Within GGA-PBE, the (110) surface of LuNbO4 (I41/amd) (5.0 Å film) (remark: doubtful: it includes the strain energy of another functional's geometry) is found to have a surface energy per unit area of 0.8 J m⁻². A (010) slab of W₃Ge₂Si₄ (C2/m) (4.6 Å thick film) was studied in LDA, where its surface energy per unit area equals 2.3 J m⁻². A (110) slab of vacancy-ordered double perovskite Cs₂SnCl₆ (Fm3̄m) (11.0 Å thick film) was studied in r²SCAN, where its surface energy per unit area equals 0.1 J m⁻². A (111) slab of CaF2-type CoSi₂ (12.3 Å thick film) was studied in GGA-PBEsol, where its surface energy per unit area equals 1.7 J m⁻².